Calculated properties

crystal  space group  functional  E_form [eV/atom]
Ba1 P2 Rh2  I4/mmm  r2SCAN meta-GGA  -1.10
Cl1 Cs1 F2 Pb1  P4mm  r²SCAN+rVV10  -2.41
Mg1 O6 Pb2 W1  R3  r2SCAN meta-GGA  -2.10
C1 In7 Nb2  R-3m  DFT (PBEsol)  -0.16
Rb2TlBiF6  I4/m  r2SCAN meta-GGA  -2.58
Te1 Y1  P6_3/mmc  r2SCAN meta-GGA  -1.54
Ba3In2P4  C2/c  r²SCAN+rVV10  -1.03
Hg1 S2 Tl2  P2_1/c  r2SCAN meta-GGA  -0.35
Au1 H1 Pd3  Pm-3m  r2SCAN meta-GGA  -0.09
B1 Li4 N5  P2/m  r2SCAN meta-GGA  -0.60
Ag1 N1 Ni2 Pd1  P4/mmm  r2SCAN meta-GGA  0.06
Pt1 Si1 Zn1  P4/nmm  r2SCAN meta-GGA  -0.49